First-principles data

magnesium hafnium nitride MgHf<sub>4</sub>N<sub>5</sub> [I4/m], -0.75% uniaxial strain along [001] / MACE-MPA-0 (machine-learned potential) / E<sub>strained</sub> − E<sub>unstrained</sub>: 0.740 meV/atom / uniaxial stress (+ tensile, − compressive): -2.809 GPa
VFe2Pt2 [C2/m], +2% uniaxial strain along [010] / PET-OMat-S (machine-learned potential) / E<sub>strained</sub> − E<sub>unstrained</sub>: 1.485 meV/atom / uniaxial stress (+ tensile, − compressive): 1.841 GPa
lanthanum iron silicide LaFeSi<sub>3</sub> [I4mm], -1.5% uniaxial strain along [110] / MACE-MPA-0 (machine-learned potential) / E<sub>strained</sub> − E<sub>unstrained</sub>: 1.809 meV/atom / uniaxial stress (+ tensile, − compressive): -2.308 GPa
ZrTi<sub>6</sub>C<sub>2</sub>N<sub>5</sub> [Cm], -2% uniaxial strain along [010] / PET-OMat-S (machine-learned potential) / E<sub>strained</sub> − E<sub>unstrained</sub>: 6.399 meV/atom / uniaxial stress (+ tensile, − compressive): -10.42 GPa
Sc-Ti-Pd compound Sc<sub>3</sub>TiPd<sub>4</sub> [I4/mmm], -2% biaxial strain in the (001) plane / PET-MAD-S 1.6 (machine-learned potential) / E<sub>strained</sub> − E<sub>unstrained</sub>: 4.846 meV/atom / mean in-plane stress σ<sub>∥</sub> (positive = tensile): -2.187 GPa
In<sub>3</sub>Ga<sub>2</sub>P<sub>2</sub>As<sub>3</sub> [Imm2], -3.6% biaxial strain in the (010) plane / r²SCAN / E<sub>strained</sub> − E<sub>unstrained</sub>: 29.25 meV/atom / mean in-plane stress σ<sub>∥</sub> (positive = tensile): -5.268 GPa
Ag-Au compound Ag<sub>5</sub>Au<sub>2</sub> [C2/m], +2% biaxial strain in the (100) plane, other dimensions held / PET-OMAD-S (machine-learned potential) / E<sub>strained</sub> − E<sub>unstrained</sub>: 10.61 meV/atom / mean in-plane stress σ<sub>∥</sub> (positive = tensile): 4.889 GPa
C14 TaCo<sub>2</sub> [P6<sub>3</sub>/mmc], +1.2% biaxial strain in the (10-10) plane / PET-OMat-S (machine-learned potential) / E<sub>strained</sub> − E<sub>unstrained</sub>: 4.406 meV/atom / mean in-plane stress σ<sub>∥</sub> (positive = tensile): 4.532 GPa
Ag7Al3 [C2/m], +2.25% shear strain between [001] and [010] / SevenNet-l3i5 (machine-learned potential) / E<sub>strained</sub> − E<sub>unstrained</sub>: 0.469 meV/atom / τ<sub>shear</sub>: 0.387 GPa
SrPbGe<sub>2</sub>O<sub>6</sub> [Fm-3m], -1.5% uniaxial strain along [111] / vdW-DF3-opt2 / E<sub>strained</sub> − E<sub>unstrained</sub>: 2.861 meV/atom / uniaxial stress (+ tensile, − compressive): -5.233 GPa
potassium tungsten oxide K<sub>4</sub>WO<sub>5</sub> [I4], +2% biaxial strain in the (110) plane / r²SCAN / E<sub>strained</sub> − E<sub>unstrained</sub>: 1.561 meV/atom / mean in-plane stress σ<sub>∥</sub> (positive = tensile): 0.643 GPa
magnesium mercury telluride MgHg<sub>5</sub>Te<sub>6</sub> [P3m1], +1% uniaxial strain along [11-20] / SevenNet-l3i5 (machine-learned potential) / E<sub>strained</sub> − E<sub>unstrained</sub>: 0.335 meV/atom / uniaxial stress (+ tensile, − compressive): 0.290 GPa
chalcopyrite cadmium germanium diphosphide [I-42d], +1.5% biaxial strain in the (001) plane / CHGNet 0.3.0 (machine-learned potential) / E<sub>strained</sub> − E<sub>unstrained</sub>: 0.685 meV/atom / mean in-plane stress σ<sub>∥</sub> (positive = tensile): 0.282 GPa
Hf<sub>5</sub>TiC<sub>2</sub>N<sub>4</sub> [C2/m], +1.5% biaxial strain in the (001) plane / r²SCAN (remark: doubtful) / E<sub>strained</sub> − E<sub>unstrained</sub>: 9.408 meV/atom
hcp nickel [P6<sub>3</sub>/mmc], -1.5% uniaxial strain along [0001] / PET-OMat-S (machine-learned potential) / E<sub>strained</sub> − E<sub>unstrained</sub>: 2.280 meV/atom / uniaxial stress (+ tensile, − compressive): -4.497 GPa
niobium palladium silicide NbPdSi [Pnma], -1.2% biaxial strain in the (010) plane / HSE06 / E<sub>strained</sub> − E<sub>unstrained</sub>: 3.017 meV/atom / mean in-plane stress σ<sub>∥</sub> (positive = tensile): -2.958 GPa
Ba4BiI5 [Immm], +3.38% shear strain between [010] and [001] / PET-OMat-S+D3(BJ) (machine-learned potential) / E<sub>strained</sub> − E<sub>unstrained</sub>: 0.693 meV/atom / τ<sub>shear</sub>: 0.129 GPa
GaAlPAs [Pmm2], +0.75% biaxial strain in the (100) plane / SevenNet-l3i5+D3(BJ) (machine-learned potential) / E<sub>strained</sub> − E<sub>unstrained</sub>: 1.076 meV/atom / mean in-plane stress σ<sub>∥</sub> (positive = tensile): 1.069 GPa
Nb<sub>2</sub>WSi<sub>3</sub>C<sub>6</sub> [P3m1], +1% uniaxial strain along [1-100] / PET-OMAD-S (machine-learned potential) / E<sub>strained</sub> − E<sub>unstrained</sub>: 0.975 meV/atom / uniaxial stress (+ tensile, − compressive): 2.600 GPa
FeAl (iron monoaluminide) [Pm-3m], +1.5% shear strain between [001] and [110] / EAM (force field) / E<sub>strained</sub> − E<sub>unstrained</sub>: 0.598 meV/atom / τ<sub>shear</sub>: 0.950 GPa
RbCrS2O8 [P-3], +2.4% shear strain between [0001] and [1-100] / MACE-MPA-0 (machine-learned potential) / E<sub>strained</sub> − E<sub>unstrained</sub>: 0.505 meV/atom / τ<sub>shear</sub>: 0.455 GPa
Cs<sub>2</sub>SiF<sub>6</sub> (cesium silicofluoride) [Fm-3m], +2% biaxial strain in the (111) plane, other dimensions held / PBEsol / E<sub>strained</sub> − E<sub>unstrained</sub>: 1.885 meV/atom / mean in-plane stress σ<sub>∥</sub> (positive = tensile): 0.727 GPa
molybdenum tungsten platinum silicide MoWPt<sub>4</sub>Si<sub>6</sub> [Pm], -3% biaxial strain in the (001) plane / PET-OMAD-S (machine-learned potential) / E<sub>strained</sub> − E<sub>unstrained</sub>: 32.09 meV/atom / mean in-plane stress σ<sub>∥</sub> (positive = tensile): -12.02 GPa
Ti-Nb-Ru compound Ti<sub>2</sub>Nb<sub>3</sub>Ru<sub>5</sub> [P4/mmm], +1.5% shear strain between [001] and [110] / PET-MAD-S 1.6 (machine-learned potential) / E<sub>strained</sub> − E<sub>unstrained</sub>: 0.763 meV/atom / τ<sub>shear</sub>: 1.037 GPa
C<sub>3</sub>H<sub>6</sub>N<sub>8</sub> [P-1], +2% biaxial strain in the (001) plane / PET-OMat-S+D3(BJ) (machine-learned potential) / E<sub>strained</sub> − E<sub>unstrained</sub>: 1.000 meV/atom / mean in-plane stress σ<sub>∥</sub> (positive = tensile): 0.751 GPa
rock-salt CdS [Fm-3m], +3.6% biaxial strain in the (111) plane / PBEsol / E<sub>strained</sub> − E<sub>unstrained</sub>: 20.08 meV/atom / mean in-plane stress σ<sub>∥</sub> (positive = tensile): 4.377 GPa
CdBiAsO<sub>5</sub> [P-1], +3% biaxial strain in the (001) plane, other dimensions held / PBEsol / E<sub>strained</sub> − E<sub>unstrained</sub>: 8.509 meV/atom / mean in-plane stress σ<sub>∥</sub> (positive = tensile): 3.253 GPa
TaCo [Pm-3m], -3% biaxial strain in the (001) plane / EAM (force field) (remark: not the ground state) / E<sub>strained</sub> − E<sub>unstrained</sub>: -5.443 meV/atom / mean in-plane stress σ<sub>∥</sub> (positive = tensile): 1.687 GPa
gallium indium aluminum nitride GaIn<sub>3</sub>AlN<sub>5</sub> [R3m], -2.25% uniaxial strain along [11-20], other dimensions held / PET-OMAD-S (machine-learned potential) / E<sub>strained</sub> − E<sub>unstrained</sub>: 5.402 meV/atom / uniaxial stress (+ tensile, − compressive): -5.722 GPa
Ag-Al-Cd compound Ag<sub>10</sub>AlCd [C2/m], -2.25% biaxial strain in the (010) plane / PBEsol (remark: doubtful) / E<sub>strained</sub> − E<sub>unstrained</sub>: 8.924 meV/atom
In-Al compound InAl<sub>2</sub> [P-3m1], -3% biaxial strain in the (0001) plane, other dimensions held / PET-MAD-S 1.6 (machine-learned potential) / E<sub>strained</sub> − E<sub>unstrained</sub>: 18.06 meV/atom / mean in-plane stress σ<sub>∥</sub> (positive = tensile): -5.625 GPa
InGa<sub>6</sub>Sb<sub>5</sub>As<sub>2</sub> [R3m], -1.5% biaxial strain in the (0001) plane / SevenNet-0 (machine-learned potential) / E<sub>strained</sub> − E<sub>unstrained</sub>: 3.084 meV/atom / mean in-plane stress σ<sub>∥</sub> (positive = tensile): -1.172 GPa